Simulation summary

crystal; space group; method; remark; result
monoclinic AlScInN3; P2/m; HISS; -; calculated band gap 3.29 eV
orthorhombic Ca2Sn4SeS5; Cmmm; mBEEF; doubtful: the cell and its end members may not have kept one structure; excess enthalpy over a mechanical mixture of I4/mmm CaSn2S3 and I4/mmm CaSn2Se3 14.42 meV/atom